At the r²SCAN level, Sc8Ge3Te4Se [R-3m, No. 166] shows a mean atomic volume of 23 Å^3/atom. According to r²SCAN, CrFe2Pd8 [C2/m, No. 12] has a per-atom electron population of the occupied Cr(3d) states of 4.8, a Cr 3d-band center vs. EF (occupied states) of -1.86 eV, a per-atom electron population of the occupied Fe(3d) states of 6.4, a Fe 3d-band center vs. EF (occupied states) of -3.98 eV, a per-atom electron population of the occupied Pd(4d) states of 9.3 and a Pd 4d-band center vs. EF (occupied states) of -2.97 eV.